KInBr3 (R-3) / SevenNet-l3i5 (machine-learned potential) / wavenumber of the lowest-lying optical phonon at the Brillouin zone centre (negative if imaginary): 32.56 cm^-1
Ca₆Tl₂O (#225) / HISS / wavenumber of the lowest-lying optical phonon at the Brillouin zone centre (negative if imaginary): -25.19 cm^-1
Cr₃Fe₂Co₂ (#8) / PET-OMat-S (machine-learned potential) / wavenumber of the lowest-lying optical phonon at the Brillouin zone centre (negative if imaginary): 94.81 cm^-1
Ni₄CoAl₅ (#123) / PET-OMat-S (machine-learned potential) / wavenumber of the lowest-lying optical phonon at the Brillouin zone centre (negative if imaginary): 97.79 cm^-1
MgAg₂MoSe₄ (#82) / PBEsol (remark: not the ground state) / wavenumber of the lowest-lying optical phonon at the Brillouin zone centre (negative if imaginary): 19.77 cm^-1
SnZnSSe (#10) / MACE-MPA-0 (machine-learned potential) / wavenumber of the lowest-lying optical phonon at the Brillouin zone centre (negative if imaginary): -69.34 cm^-1
La₂SnI₂ (#166) / optPBE-vdW / wavenumber of the lowest-lying optical phonon at the Brillouin zone centre (negative if imaginary): 51.46 cm^-1
MnNi₆Hg (#187) / PET-OMat-S (machine-learned potential) / wavenumber of the lowest-lying optical phonon at the Brillouin zone centre (negative if imaginary): 83.15 cm^-1
Ba₃SiSe (#74) / SG4 / wavenumber of the lowest-lying optical phonon at the Brillouin zone centre (negative if imaginary): -29.03 cm^-1
MgHg₂Be₂Se₅ (#119) / PET-OMAD-S (machine-learned potential) / wavenumber of the lowest-lying optical phonon at the Brillouin zone centre (negative if imaginary): 16.59 cm^-1
TaNb₂VN₄ (#25), under biaxial strain of +3% in the (001) plane / r2SCAN / wavenumber of the lowest-lying optical phonon at the Brillouin zone centre (negative if imaginary): 164.0 cm^-1
Au₃NbSe₃Te (#160) / PBEsol / wavenumber of the lowest-lying optical phonon at the Brillouin zone centre (negative if imaginary): 35.64 cm^-1 / strong-absorption edge at α = 10 × 10⁴ cm⁻¹: 1.630 eV / spectral reflectance at 589 nm: 44.20 % / n at 589 nm: 4.369 / extinction coefficient k at 589 nm: 1.579 / n at 193 nm: 2.276
Ir4AgCu (Amm2) / PBEsol / wavenumber of the lowest-lying optical phonon at the Brillouin zone centre (negative if imaginary): 78.97 cm^-1
MgNbCu₂ (#225) / PET-OMat-S (machine-learned potential) / wavenumber of the lowest-lying optical phonon at the Brillouin zone centre (negative if imaginary): 132.2 cm^-1
YTiH6 (Fm-3m) / SevenNet-l3i5 (machine-learned potential) / wavenumber of the lowest-lying optical phonon at the Brillouin zone centre (negative if imaginary): -329.4 cm^-1
In₃N₂Sb (#157) / PET-OMAD-S (machine-learned potential) / wavenumber of the lowest-lying optical phonon at the Brillouin zone centre (negative if imaginary): 52.12 cm^-1
MgTaRuPt (#216) / MACE-MPA-0 (machine-learned potential) / wavenumber of the lowest-lying optical phonon at the Brillouin zone centre (negative if imaginary): 127.1 cm^-1
Au₂HgGeS₄ (#31) / MACE-MPA-0+D3(BJ) (machine-learned potential) / wavenumber of the lowest-lying optical phonon at the Brillouin zone centre (negative if imaginary): 15.21 cm^-1
SnSi7 (P-4m2) / vdW-DF-cx / wavenumber of the lowest-lying optical phonon at the Brillouin zone centre (negative if imaginary): 67.13 cm^-1
ScCrFe₂C (#123) / PET-OMat-S (machine-learned potential) / wavenumber of the lowest-lying optical phonon at the Brillouin zone centre (negative if imaginary): 170.0 cm^-1
TaNb₅Mo₆ (#71) / SevenNet-0 (machine-learned potential) / wavenumber of the lowest-lying optical phonon at the Brillouin zone centre (negative if imaginary): 44.61 cm^-1
NaHTe (P4/nmm) / rev-vdW-DF2 / wavenumber of the lowest-lying optical phonon at the Brillouin zone centre (negative if imaginary): 22.67 cm^-1 / strong-absorption edge at α = 10 × 10⁴ cm⁻¹: 3.495 eV / spectral reflectance at 589 nm: 17.04 % / n at 589 nm: 2.399 / extinction coefficient k at 589 nm: 0.116 / n at 193 nm: 1.158
Tl₃SbBr₆ (#225) / WC / wavenumber of the lowest-lying optical phonon at the Brillouin zone centre (negative if imaginary): -56.62 cm^-1
ZnIrF6 (R-3) / SevenNet-l3i5 (machine-learned potential) / wavenumber of the lowest-lying optical phonon at the Brillouin zone centre (negative if imaginary): 91.97 cm^-1